TiSnS4 (space group P3m1, trigonal), -3% biaxial strain in the (0001) plane / rVV10 / mean atomic volume 21.0 A^3/atom